Computed values

SevenNet-l3i5 (machine-learned potential) run on Ca2AsH (P4/nmm) finished: bulk elastic modulus = 43 GPa